At the r2SCAN+rVV10, contact part level, Al₈FeIn₃Sb₁₂ [P1] (element: Fe) shows a Fermi contact hyperfine field at Fe of 3.1 T.
According to r2SCAN, contact part, Fe5Si [P-3m1] (element: Fe) has a Fermi contact hyperfine field at Fe of 31.1 T.
According to r2SCAN, contact part, NbFeAl [Amm2] (element: Fe) has a Fermi contact hyperfine field at Fe of 10.0 T.
At the r2SCAN, contact part level, Cu2FeGeSe4 [I-42m] (element: Fe) shows a Fermi contact hyperfine field at Fe of 11.3 T.